Simulation summary

Q: What does DFT-r2SCAN give for LiSr2Pt4Ge3 (P-4m2)?
A: The perceptual lightness L* is 75, the a* coordinate in CIELAB color space is 0.00, the CIE b* is 10 and the CIELAB chroma C* is 10.

Q: What does DFT-r2SCAN give for PtAu₂Ga₆ (Immm)?
A: The perceptual lightness L* is 80, the a* coordinate in CIELAB color space is 11, the CIE b* is -1 and the CIELAB chroma C* is 11.

Q: What does DFT-r2SCAN give for Sr₂Ni₄GeSb₃ (P4̄m2)?
A: The perceptual lightness L* is 71, the a* coordinate in CIELAB color space is 6, the CIE b* is 15 and the CIELAB chroma C* is 16.

Q: What does DFT-r2SCAN give for Mg8CuAu2 (Immm)?
A: The perceptual lightness L* is 88, the a* coordinate in CIELAB color space is -2, the CIE b* is -2 and the CIELAB chroma C* is 3.

Q: What does DFT-r2SCAN give for Sr₂Ir₂Al (C2/c)?
A: The perceptual lightness L* is 73, the a* coordinate in CIELAB color space is 0.00, the CIE b* is 0.00 and the CIELAB chroma C* is 0.00.

Task: estimate the DFT-r2SCAN result for ScHfPt₄Ga₂ (P6̄m2).
Answer: perceptual lightness L* 70, a* coordinate in CIELAB color space 7, CIE b* 1 and CIELAB chroma C* 7

Task: estimate the DFT-r2SCAN result for Mg2Pd6B (Fm-3m).
Answer: perceptual lightness L* 83, a* coordinate in CIELAB color space -2, CIE b* 2 and CIELAB chroma C* 3

Q: What does DFT-r2SCAN give for RhPd₂Be₃ (P4/mmm)?
A: The perceptual lightness L* is 79, the a* coordinate in CIELAB color space is 0.00, the CIE b* is 2 and the CIELAB chroma C* is 2.

Task: estimate the DFT-r2SCAN result for SrLa₂Ir (R3̄m).
Answer: perceptual lightness L* 71, a* coordinate in CIELAB color space 12, CIE b* 16 and CIELAB chroma C* 20

Q: What does DFT-r2SCAN give for niobium(IV) oxide (NbO₂) (P1̄)?
A: The perceptual lightness L* is 58, the a* coordinate in CIELAB color space is -6, the CIE b* is 14 and the CIELAB chroma C* is 15.

Task: estimate the DFT-r2SCAN result for Ni8AlGe2 (C2/m).
Answer: perceptual lightness L* 79, a* coordinate in CIELAB color space 2, CIE b* 7 and CIELAB chroma C* 8

Q: What does DFT-r2SCAN give for Ca₂Pt₅Ag₅ (Pmmm)?
A: The perceptual lightness L* is 81, the a* coordinate in CIELAB color space is 0.00, the CIE b* is 3 and the CIELAB chroma C* is 3.